{"compound": "BaSr3Pd", "space_group": "I4mm", "method": "PBEsol", "lowest optical phonon at the zone centre (negative if imaginary) [cm⁻¹]": 55.23}
{"compound": "BaGa2Ge2", "space_group": "P-3m1", "system": "(10-11) surface, 13.4 Å film", "method": "BLYP", "work function [eV]": 3.1}
{"compound": "HgO", "space_group": "C2/c", "system": "neutral oxygen vacancy defect (VO), 36-atom cell, Hg-rich", "method": "LDA", "remark": "doubtful: it includes the strain energy of another functional's geometry", "defect formation energy [eV]": 0.5}
{"compound": "Cu5Al", "space_group": "P-62m", "system": "(10-10) surface, 7.6 Å film", "method": "PBEsol", "work function [eV]": 4.6}
{"compound": "BaN3Cl", "space_group": "P21/m", "system": "carbon substituting for nitrogen (CN) (3-fold site), 1 in 18", "method": "r²SCAN+D3(BJ)-ATM", "net spin moment of the cell [μB]": 1, "largest spin moment on one atom [μB]": 0.288}
{"compound": "ScPbIO6", "space_group": "P312", "system": "(11-20) surface, 8.1 Å film", "method": "mBEEF", "remark": "doubtful: it includes the strain energy of another functional's geometry", "surface energy [J/m²]": 1.0}
{"compound": "Mo2RuCu", "space_group": "P4mm", "system": "(110) surface, 9.0 Å film", "method": "optB88-vdW", "work function [eV]": 4.6}
{"compound": "In4Se3S", "space_group": "P2/m", "system": "sheet, 1 layer", "method": "vdW-DF2", "calculated smallest direct gap [eV]": 1.563}
{"compound": "Cs2LiCrBr6", "space_group": "P-3m1", "system": "(10-10) surface, 12.9 Å film", "method": "HSE06", "calculated band gap [eV]": 2.9}
{"compound": "Ni3Cu4", "space_group": "C2/m", "system": "(100) surface, 8.2 Å film", "method": "PBEsol", "work function [eV]": 4.8}
{"compound": "CaRu4Sn6", "space_group": "I-42m", "system": "(001) surface, 9.8 Å film", "method": "HSE06", "calculated band gap [eV]": 0.0}
{"compound": "Sc2VAlO6", "space_group": "R3", "method": "HSE06", "remark": "doubtful", "calculated widest gap near the Fermi level [eV]": 3.039}
{"compound": "MgAl2O4", "space_group": "I41/amd", "system": "antimony substituting for aluminum (SbAl), 1 in 8", "method": "PBEsol", "calculated widest gap near the Fermi level [eV]": 1.989, "calculated gap between filled and empty levels [eV]": 1.989}
{"compound": "Sr2CN2F2", "space_group": "P-3m1", "method": "r²SCAN+D4", "volume [Å³ per atom]": 17}
{"compound": "MgZnSe2", "space_group": "P3m1", "method": "SCAN", "remark": "doubtful: it includes the strain energy of another functional's geometry", "energy of formation [eV per atom]": -1.1}
{"compound": "La2Ag2Al3", "space_group": "C2/m", "system": "lead substituting for aluminum (PbAl) (5-fold site), 1 in 12", "method": "HSE06", "density of states within about 0.4 eV of the Fermi level [states/eV per atom]": 0.484}